[r²SCAN] Ta3N5 (Cmcm): K0 = 259 GPa
[r²SCAN] PtSnTe (P2_13): volumetric mass density = 10.46 g/cm^3, decomposition energy ΔEd (compound minus competing phases) = 14 meV/atom, atomisation energy per atom = 4.29 eV per atom